First-principles data

6R-CaSi2 (R-3m), averaged over orientations, single crystal with fully diffuse surfaces
functional: RPBE + a Boltzmann size-effect model
remark: not checked against measurements; its bulk resistivity comes from a calculation that missed its lab check
295 K resistivity of a 5 nm-thick film: 80.7 μΩ cm
295 K resistivity of a 10 nm-thick film: 56.3 μΩ cm
295 K resistivity of a 20 nm-thick film: 42.9 μΩ cm
295 K resistivity of a 50 nm-thick film: 34.4 μΩ cm

trivanadium silicide (V₃Si) (Pm3̄n), randomly placed Si vacancies, 6.2 defects per 100 lattice sites, i.e. 25% of the Si sublattice
functional: r²SCAN on PBEsol geometries
remark: many defects may have changed form on relaxing
g(EF), electronic density of states per atom at the Fermi level: 1.1 states/(eV atom)

Ag solute at the Σ5(210)[001] STGB in bcc Mo, 1 solute atom per 0.89 nm²
functional: r2SCAN
remark: this method missed its lab check
impurity segregation energy from substitutional solution in bulk molybdenum, energetically most favourable site (negative if bound): -1.20 eV

chain-C6 adsorbed on Al-terminated Al3Ta(110), chain-C6: a chain of bare carbon atoms
functional: RPBE//rev-vdW-DF2
remark: the same calculation in rev-vdW-DF2 missed its lab check
formation energy relative to CH₄(g) and H₂(g): 12.84 eV